First-principles data

Compound & System & Functional & Remark & Arrhenius activation energy of molecular desorption (250 °C) [eV] & Log10 of the rate constant of molecular desorption in s⁻¹ (150 °C) & Log10 of the rate constant of molecular desorption in s⁻¹ (250 °C) & Log10 of the rate constant of molecular desorption in s⁻¹ (350 °C) \\
\hline
amorphous Si3N4 with 4.3 NH2 and 4.3 NH per nm² & bis(ethylcyclopentadienyl)ruthenium adsorbed on a full inhibitor layer of dichlorodimethylsilane (bound by SiMe2Cl2 + H* → SiC2H6Cl* + HCl; 2.6 per nm²), less one molecule per cell,, 1.16 nm² cell & transition-state theory on ωB97M-V//r²SCAN+rVV10 & not checked against measurements; one patch of a glass that a learned potential made; the slab has a lower form; with estimated vibrations & 0.96 & 6.7 & 9.0 & 10.4 \\
a-SiO2 (4.1 OH/nm²) & tricarbonyl(1,3-cyclohexadiene)ruthenium adsorbed on a full inhibitor layer of bis(dimethylamino)dimethylsilane (bound by SiMe2(NMe2)2 + H* → SiC4H12N* + C2H7N; 2.1 per nm²), A = 1.45 nm² per cell & transition-state theory on ωB97M-V//r²SCAN+rVV10 & not checked against measurements; one patch of a glass that a learned potential made; the slab has a lower form; with estimated vibrations & 0.70 & 9.7 & 11.3 & 12.4 \\